First-principles data

When BaVO3 (P4/mbm) is calculated with HSE06, the max. atomic moment is 0.77 Bohr magnetons, the saturation magnetisation μ_0M_s is 0.00 T and the energy by which FM order is favored over the best competing order is -37 meV per magnetic atom.

When calcium hydride (Fm-3m) is calculated with HSE06 with spin-orbit coupling where it matters, averaged at 300 K, over all directions, the average effective mass of holes with the HSE06 hybrid functional is 0.30 m_0.

When GaSiTe (P63mc) is calculated with r2SCAN+D4, the average volume per atom is 27 Å3/atom.

When Os3As2S4 (P21/c) is calculated with r2SCAN, the average volume per atom is 16 Å3/atom.